First-principles data

Ca2Pd3Zn in R-3m, spin-orbit: if heavy | phonons alone in r²SCAN, at 300 K | phonon-limited resistivity at 300 K in r2SCAN, with any correction for spin-orbit coupling 10.18 μΩ cm | mean free path of electrons at 300 K in r2SCAN, with any correction for spin-orbit coupling 19.2 nm
Sc$_{2}$SiBSe in P$\bar{6}$m2, spin-orbit: if heavy | phonons alone in r²SCAN, at 300 K | phonon-limited resistivity at 300 K in r2SCAN, with any correction for spin-orbit coupling 14.14 μΩ cm | mean free path of electrons at 300 K in r2SCAN, with any correction for spin-orbit coupling 11.5 nm